First-principles data

Calculations on the adsorbed product of the step O-ZrCl3* + H2O → O-ZrCl2(OH)* + HCl (earlier: ZrCl4 binds at O-H and loses Cl as HCl) on SiO2(101) (α-cristobalite, single SiOH: 4.9 nm⁻²) (coverage 0.61 × 10¹⁴ cm⁻²) with r2SCAN on r2SCAN+rVV10 geometries (remark: the product may have lower forms) yield an adsorption-induced vacuum level shift ΔE_vac (relative to the surface without adsorbate) of 0.52 eV.